Computed values

Calculations on PbICl (lead chloride iodide) in C2/m with r2SCAN+rVV10 yield a static k value of 35.
With r2SCAN meta-GGA, we obtain for LiBaF3 (lithium barium fluoride) in Pm-3m a static k value of 13. In the lab, LiBaF3 (Pm-3m) shows a static permittivity of 11.71 (cubic).
Calculations on LuTiNbO6 in R3 with HSE06 hybrid DFT yield a static k value of 34.
With r2SCAN+rVV10, we obtain for ZrO(CO3) in Amm2 a static k value of 18.
With r2SCAN meta-GGA, we obtain for arsenopyrite-type OsAsS a static k value of 22.
With r2SCAN+rVV10, we obtain for CsHgScS3 in Cmcm a static k value of 27.
Calculations on KVTeO6 in Pnma with r2SCAN+rVV10 yield a static k value of 32.
With r2SCAN+rVV10, we obtain for MgCd2P2 in P-3m1 a static k value of 34.
With r2SCAN meta-GGA, we obtain for NaBiSn2Te4 in C2/m a static k value of 240.
With r2SCAN+rVV10, we obtain for MgF2 (magnesium fluoride) in C2/m a static k value of 4. As measured, MgF2 (phase not stated) has a static permittivity of 5.5 (at radar frequencies).
Calculations on CdGeP2S6 in R3 with r2SCAN+D4 yield a static k value of 20.
Calculations on NaLuTe2 in R-3m with r2SCAN+rVV10 yield a static k value of 13.
With DFT (PBEsol), we obtain for BiSbS3 in P2_1/m a static k value of 54.
Calculations on phenacite (beryllium silicate) with r2SCAN meta-GGA yield a static k value of 6. Measurements on Be2SiO4 (R-3) find a static permittivity of 6.21 (phenakite).
With HSE06 hybrid DFT, we obtain for Li2ZrMoO6 in R3 a static k value of 31.
With r2SCAN meta-GGA, we obtain for NaAlS2 in I4/mcm a static k value of 11.
With r2SCAN meta-GGA, we obtain for ordered Cs2K0.5Li0.5GaF6 in R-3m a static k value of 7.
With r2SCAN+rVV10, we obtain for Pb2SeBr2 in Pnma a static k value of 53.
Calculations on YTiTaO6 in P21/c with r2SCAN meta-GGA yield a static k value of 41. When YTiTaO6 (Pbcn) is measured, the static permittivity is 22.1 (ceramic, microwave frequency).
Calculations on Bi2SeS2 in P3m1 with r2SCAN meta-GGA yield a static k value of 54.
Calculations on Th2Si(P2O7)3 in P-1 with r2SCAN meta-GGA yield a static k value of 7.
With r2SCAN+rVV10, we obtain for LiScSe2 in Fd-3m a static k value of 20.
With r2SCAN+rVV10, we obtain for Na(NH3)I in P21/m a static k value of 5.
Calculations on LiRaBr3 in R-3c with r2SCAN+rVV10 yield a static k value of 14.